At the r2SCAN+rVV10 level, the etch step *MoOCl2 + *Cl → MoOCl3(g) (the Mo is an adatom, and takes Cl from the terrace) on Mo(110) with 3.6×10¹⁴ Cl/cm² on its terrace (simulation cell with a 1.12 nm² cross-section parallel to the surface) (remark: the open-shell product is less sure) shows a ΔZPE of reaction with the products at infinite separation of -0.01 eV.
At the r2SCAN+rVV10 level, the etch step (*Si)2(*SiH)GeH + F2(g) → (*Si)(*SiH)GeHF + *SiF (F2 breaking the Ge-Si back bond; Ge in place of the reacting Si atom) on (2×1) Si(100) with H on every dimer atom, one each (simulation cell with a 1.18 nm² cross-section parallel to the surface) shows a zero-point contribution to the reaction energy, referenced to the separated reactants and taken to the product of 0.06 eV.
According to r2SCAN+rVV10, the reaction NH3(g) + H* → NH2* + H2(g) (exchange with a surface group; the two bonds swap partners) at a surface C atom at a step's edge on H-covered 4H-SiC(0001) surface with steps one bilayer high (cell cross-section 2.62 nm² parallel to the surface) has a zero-point correction to ΔE_rxn, from the separated reactants to the separated products of -0.20 eV.
At the r2SCAN+rVV10 level, the reaction PH* → P* + H* (decomposition of an adsorbed fragment; the group's H moves to a surface Ge atom that is bonded to its site) bridging neighbouring atoms of two dimers in one row (Ge and Ge) on otherwise clean Si(001)-2×1, with its top layer of Ge (2.36 nm² cell) (remark: other bonds change too; the path was followed in a higher electronic state; the surface rearranged as it relaxed) shows a change in the calculated reaction energy on including ZPE of 0.01 eV.